Calculated properties

r2SCAN+rVV10 run on vacuum-separated HfO2 (110) slab containing 5 cation planes and constructed from the tetragonal structure (space group P42/nmc), indexed on a 3.6 × 3.6 × 5.2 Å cell, bare, held to its symmetry (remark: not checked against measurements; keeps its phase only while its symmetry is held) finished: γ_surf (mean of both faces) = 2.37 J m-2, energy above the bulk monoclinic (P21/c) polymorph = 897.9 meV per cation, ΔE above the lowest-energy configuration found for the same film = 244 meV per cation, absolute vacuum-level difference between the two surfaces = 0.00 eV
one-shot HSE06 on r2SCAN+rVV10 orbitals and geometries run on freestanding (010)-oriented monoclinic ZrO2 (P21/c) thin film with a thickness of 6 cation layers, with 1 × (3 O replaced by 2 N) on each face per 27 Å² cell (remark: not checked against measurements) finished: γ_surf (mean of both faces, relative to the crystal and free NH3 and H2O at 0 K) = 4.62 J m-2, relative energy (references: monoclinic P21/c bulk, free NH3 and free H2O, 0 K) = 1287.8 meV per cation, formation energy from the clean slab per 2 N substituted for 3 O (NH3 consumed, H2O released, negative if exothermic) = 5.560 eV, ΔIP vs. bare film (bulk VBM reference, mean of both surfaces) = 0.00 eV
one-shot HSE06 on r2SCAN+rVV10 orbitals and geometries run on a free-standing (010) film of 2 cation layers cut from monoclinic (P21/c) Hf0.5Zr0.5O2, Hf and Zr in alternate planes, bare (remark: not checked against measurements; it may have no barrier to the lower form; only metastable) finished: γ_surf (mean of both faces) = 2.06 J m-2, energy above the bulk monoclinic (P21/c) polymorph = 1703.4 meV per cation